Simulation summary

Compound & Space group & System & Method & Remark & Result \\
\hline
PbTlBr3 & #63 & - & r2SCAN & - & m_h* (harmonic average over directions) 0.722 m_e \\
Mg2IrSi2 & P4/mbm & (100) surface, 12.4 Å film & r2SCAN & - & workfunction 4.1 eV \\
In8Au4TiZr3 & #139 & - & PBEsol & - & enthalpy of formation -0.4 eV/atom \\
FeCo5Al4 & P4/mmm & - & PET-OMat-S (machine-learned potential) & - & average volume per atom 12 Å³ per atom \\
ZrHf6CN6 & #160 & neutral C antisite on the N site (site 2 of 6), 56 atoms/cell & r2SCAN & - & density of states within about 0.4 eV of the Fermi energy 0.267 states/eV per atom \\
AuTa5 (100) surface & #65 & 5.1 Å slab & PBEsol & - & E_surf 2.8 J/m2 \\
Hf2SiGe & #123 & - & AM05 & - & density of states within about 0.4 eV of the Fermi energy 0.285 states/eV per atom; G_VRH 42.86 GPa; aggregate Young's modulus Y (VRH) 115.6 GPa; enthalpy of mixing ΔH_mix from the Fm-3m end members HfSi and HfGe 2.585 meV atom⁻¹; Hill-averaged Poisson ratio 0.349; polycrystalline longitudinal sound velocity 4.288 km/s \\
Bi2SnAu & #59 & - & HSE06 & doubtful: it includes the strain energy of another functional's geometry & enthalpy of formation 0.1 eV/atom \\
VFeCoGa & F-43m & Ge substituting for Ga, 25% Ge & PBEsol & - & density of states within about 0.4 eV of the Fermi energy 0.837 states/eV per atom; spin polarization near the Fermi level 50.10 %; net magnetic moment of the simulation cell (spin only) 4.892 Bohr magnetons; largest atomic spin magnetic moment 0.690 Bohr magnetons \\
ZrPd5Zn4 & P4/mmm & (110) surface, 8.5 Å film & HSE06 & doubtful & density of states within about 0.2 eV of the Fermi energy 0.390 states/eV per atom \\
Ag2Au6Ge (010) surface & #65 & 21.1 Å slab & r2SCAN & - & E_surf 1.0 J/m2 \\
Al4Ni2IrRu (11-20) surface & #166 & 10.4 Å slab & LDA & doubtful: it includes the strain energy of another functional's geometry & E_surf 2.2 J/m2 \\